We ran r2SCAN+rVV10 on rhombohedral CdSiF6 in #148 and found that its mean atomic volume is 13.0 Å^3/atom. We ran r2SCAN on cubic MnNiO3 in #204 and found that its enthalpy of formation is -1.45 eV per atom.